First-principles data

MgPb2Se5Sn2 (No. 160) by PBEsol -> near-Fermi-level density of states (DOS, window half-width ≈ 0.2 eV) 0.022 states/eV per atom
Co2AuCuSn4 (P-3m1) by r²SCAN+rVV10 -> near-Fermi-level density of states (DOS, window half-width ≈ 0.2 eV) 0.554 states/eV per atom
CoTa3 (No. 63) by GAM (remark: doubtful: a missing or small moment may come from starting with too little spin, or none) -> near-Fermi-level density of states (DOS, window half-width ≈ 0.2 eV) 1.115 states/eV per atom
GdPd2Si2 (I4/mmm), -4.5% uniaxial strain along [001], other dimensions held by PBEsol+U -> near-Fermi-level density of states (DOS, window half-width ≈ 0.2 eV) 0.433 states/eV per atom, spin polarization P close to the Fermi level -6.18 %, largest local magnetic moment (spin contribution) 6.902 μ_B
HgSTeY (No. 166) by r²SCAN -> near-Fermi-level density of states (DOS, window half-width ≈ 0.2 eV) 0.634 states/eV per atom
Ge2SiC (R3m) by HSE06 -> near-Fermi-level density of states (DOS, window half-width ≈ 0.2 eV) 0.094 states/eV per atom
Al5Ni4Ta (No. 123), +0.5% isotropic strain within the (001) plane by r²SCAN -> near-Fermi-level density of states (DOS, window half-width ≈ 0.2 eV) 0.381 states/eV per atom, E(ε) − E(0) 0.250 meV per atom, half-trace of the in-plane stress tensor (compression negative) 1.044 GPa
CoPt3 (No. 221) by mTASK -> near-Fermi-level density of states (DOS, window half-width ≈ 0.2 eV) 0.668 states/eV per atom, ⟨vF⟩ 4.773 10⁵ m/s, spin polarization P close to the Fermi level -8.50 %, largest local magnetic moment (spin contribution) 2.396 μ_B [expt.: ordered moment 1.64 μB (Cu3Au type, for Co, atomically ordered)]